Within HISS, a single F-for-O substitution in an amorphous oxide with cation composition In:Ga:Zn = 1:3:2 (remark: a learned potential made the glass; not checked against measurements; a lower hop is often missed; one hop doesn't show how mobile it is; the sites that gave a value needn't be typical) is found to have a σ(Em,min) over sites, F single hop, q = +1 of 0.46 eV.

Within G0W0@ωB97X-D3(BJ)//ωB97X-D3(BJ), gaseous SiEtF3 (name: ethyltrifluorosilane) (remark: not checked against measurements) is found to have a binding energy of occupied level 14 counted down from the HOMO, degenerate levels counted once of 21.5 eV, a binding energy of occupied level 15 counted down from the HOMO, degenerate levels counted once of 25.1 eV, a binding energy of occupied level 16 counted down from the HOMO, degenerate levels counted once of 37.6 eV and a binding energy of occupied level 17 counted down from the HOMO, degenerate levels counted once of 38.4 eV.

The band of the Si-O stretch of OH bonded to Si (mixed with the motion of the slab's own bonds; bend of OH bonded to Si; the higher in wavenumber of 2 such; 2 modes per cell) at the reacting site after the step O-H* + SiMe3(NEt2) → O-SiMe2(NEt2)* + CH4 on alpha-cristobalite SiO2 (101) surface carrying 4.9 × 10¹⁴ single silanols/cm² (1.6 nm² cell) was studied in DFT (PBEsol) (remark: such values missed their lab check in r2SCAN+rVV10; the product may have lower forms), where its intensity-weighted band center in the harmonic approximation equals 959 cm^-1.

Be/Ge co-doped rocksalt AlN with 8.33% Be and 8.33% Ge on the cation sites (stress-free, one quasi-random Al40Be4Ge4N48 cell) was studied in DFT (PBEsol) (remark: the same calculation in r2SCAN+rVV10 missed its lab check), where its ΔE relative to wurtzite equals 296.8 meV per formula unit.

a free-standing (001) film of 6 cation layers cut from polar orthorhombic (Pca21) ZrO2 (polar axis c, 1×2 cell, with 2 × (OH⁻ added on the positive face and H⁺ added on the negative face), doped with 2 Sc for Zr and 1 O vacancy per 53 Å² cell, dopants in the outermost cation layer at the polarization's negative face) was studied in r2SCAN+rVV10 (remark: this method missed its lab check; the doped film is only metastable with the dopants in the middle; includes a lasting rearrangement of the host with the dopants in the middle; includes a rearrangement of a face with the dopants in the middle), where its E_seg relative to the middle of the film (negative means favorable) equals -0.389 eV per Sc.

A Zn atom (bonded to 4 O; 3.81 Å from the defect) at an O vacancy (charge +2; the missing O was bonded to 1 Ga and 2 Zn; nearest metals Zn at 1.7 Å, Ga at 2.6 Å, Zn at 3.1 Å, Zn at 3.2 Å and Ga at 3.3 Å) in amorphous Ga-Zn oxide (Ga:Zn = 1:2) was studied in r2SCAN meta-GGA (remark: such values missed their lab check; a learned potential made the glass), where its ⁶⁷Zn quadrupolar coupling constant C_Q equals 27.4 MHz and its quadrupole asymmetry parameter η equals 0.20.

Within LDA on rescaled PBEsol geometries, the [1-10]-oriented step edge on the (110) face of cubic rhodium [No. 225] (unreconstructed, one layer high, from the vicinal (7 7 -1) surface with terraces 13.2 Å wide) (remark: the same calculation in r2SCAN+rVV10 missed its lab check; not converged with the slab's thickness or the k-mesh) is found to have an E_step per period along the step of 1 meV and a step energy per unit length of 0.3 meV/Å.

An added Ti atom in hexagonal pentatitanium trisilicide [No. 193] (having taken the site of one Si, which it pushed off) was studied in PBEsol + dilute-defect thermodynamics (remark: not checked against measurements), where its effective defect formation energy in the stoichiometric compound at low temperature equals 2.50 eV.

Within HSE06 hybrid DFT, Cd incorporated on the Al sublattice (Cd_Al) in monoclinic Al7BN8 [No. 8] (an ordered alloy, on the 4b site with 4 N neighbours at a mean 1.90 Å, with the pure elements as reservoirs) (remark: not checked against measurements) is found to have a defect formation energy at mid-gap of 4.79 eV, a stable charge state q at midgap EF of -1 e and a formation energy at the VBM for charge state -1 of 7.31 eV.

An ordered monolayer of the alcohol C10H5F17O (R-OH → RO* + ½ H2, R = 1H,1H,2H,2H-perfluorodecyl) on pristine (111) facet of Ag (3.47 molecules per nm², 1 per cell) was studied in r2SCAN+rVV10 on rev-vdW-DF2 geometries (remark: not checked against measurements), where its grafting energy per molecule from the vapour onto the ungrafted surface (favourable when negative) equals -0.75 eV and its work function Φ of the uncoated substrate equals 4.56 eV.

Within HSE06-D3(BJ)//r2SCAN+rVV10, the reaction H2 → H* + H* (dissociative adsorption) on clean (001) facet of monoclinic WO3 (1.08 nm² cell) (remark: not checked against measurements) is found to have an adsorption energy of the reactant before it reacts (negative values mean binding) of -0.18 eV and a reaction energy ΔE, separated reactants → product of 1.04 eV.

Within r2SCAN meta-GGA, an H atom (neighbours Ga at 1.59 Å (which has 2 O), Ga at 1.86 Å (4 O); nearest O at 2.41 and 2.47 Å) at an O vacancy with one H 2.4 Å away (charge -1; as H on metal; the missing O was bonded to 1 Ga and 2 Zn; the metals nearest to the vacant site are Ga at 1.4 Å, Zn at 1.6 Å, Zn at 1.7 Å, Ga at 3.3 Å and Ga at 3.4 Å) in gallium zinc oxide (amorphous, 1 Ga per 1 Zn) (remark: such values missed their lab check, which had only other elements; a learned potential made the glass; metals trap two of the electrons) is found to have a ²H QCC (C_Q) of 0.078 MHz and a quadrupole asymmetry parameter η of 0.30.

Within HSE06 hybrid DFT, Bi on Si's site next to Te on Si's site in diamond cubic Si [Fd-3m] (net spin 1 μB at charge +2 and 0 μB at charge +1) (remark: one charge is never the lowest (negative U); it has rearranged away from the named sites; the pair isn't bound at some charges; other motions may carry the capture; one vibration describes it poorly; such barriers missed their lab check, and real ones can be far lower) is found to have a Marcus electron-capture barrier, q = +2 of 0.23 eV.

Within HISS, a vacancy–Si defect pair (V_N–Si_Al) in aluminum nitride (net spin 0 μB at charge +2 and 1 μB at charge +1) (remark: the pair isn't bound at some charges; from an extrapolated curve; such barriers missed their lab check, and real ones can be far lower) is found to have a classical electron trapping barrier from configuration-coordinate potential energy curves, defect charge +2 before capture of 0.92 eV.

La on Zr's site next to Y on Hf's site in HfZrO4 [Pc] (polar orthorhombic phase, Hf and Zr in alternate (001) planes, charge -1, spin 1/2, about C1 symmetry, nucleus: Zr with 7 O at 2.03 to 2.31 Å, 2.13 Å from the atom with the most spin) was studied in HSE06 hybrid DFT (remark: this charge is never the stable one; the isotropic part lacks core polarization), where its axial hyperfine parameter b of ⁹¹Zr (defined by A∥ = a + 2b) equals -0.98 MHz.

a single Co atom adsorbed on a pseudomorphic Ru bilayer on Ir(111) was studied in r2SCAN+rVV10 (remark: this method missed its lab check on metal adatoms; the added element's arrangement is assumed), where its adsorption energy referenced to the isolated gas-phase atom (negative if bound) equals -4.016 eV.